First-principles data

HSE06 run on monoclinic ZrO₂, complex formed by zirconium-site silicon and zirconium-site niobium, charge 0, spin 1/2, about C1 symmetry, nucleus: Zr with 7 O at 2.03 to 2.36 Å, 3.5 Å from the atom with the most spin (remark: hardly checked against measurements for such a metal; the isotropic part is numerically unsure by about 3 MHz; the isotropic part lacks core polarization) finished: isotropic ⁹¹Zr HFCC = -5.95 MHz